First-principles data

## H-terminated Si(001)-(2×1) under +3.0% biaxial strain, reaction Si2H6(g) + H* → SiH3* + SiH4(g) (exchange with a surface group; the molecule's Si atom gives one of its own H atoms to the leaving group, and takes the surface's) at a surface Si atom, lateral cell area of 2.51 nm²
transition-state theory on r2SCAN+rVV10 results
remark: not checked against measurements
log k (base 10, s⁻¹) referenced to the adsorbed state, T = 800 °C: 4.1
log k (base 10, s⁻¹) referenced to the adsorbed state, T = 1000 °C: 5.5

## Si0.5Ge0.5(100)-(2×1), with one H on each dimer atom, etch step (*Ge)(*GeH)(*Si)SiH + HF(g) + H2O(g) → (*Ge)(*GeH)(*Si)SiF + H2(g) + H2O(g) (HF replacing H, with H2O as the proton's relay), at a site where one Si atom starts bonded to H at 1.49, Si at 2.36, Ge at 2.40, Ge at 2.45 Å, 1.22 nm² cell
transition-state theory on r2SCAN+rVV10 results
remark: this method missed its lab check on barriers; one random arrangement of the alloy
common logarithm of the elementary-step rate constant in s⁻¹ at 25 °C, referenced to the adsorbed state: -3.7
common logarithm of the elementary-step rate constant in s⁻¹ at 250 °C, referenced to the adsorbed state: 2.9
common logarithm of the elementary-step rate constant in s⁻¹ at 600 °C, referenced to the adsorbed state: 6.4